Computed values

According to DFT-r2SCAN, monoclinic Ca2MgPd2 in C2/c has a Drude plasma frequency of 4.11 eV, a Fermi-surface rms average of v_F of 5.84 ×10⁵ m/s, a λ × ρ_0 of 18.0 ×10⁻¹⁶ Ω m², a minimum plasma frequency of 3.59 eV, a maximum Drude plasma frequency of 4.67 eV and a product of resistivity and electron mean free path along the most favourable axis of 14.5 ×10⁻¹⁶ Ω m².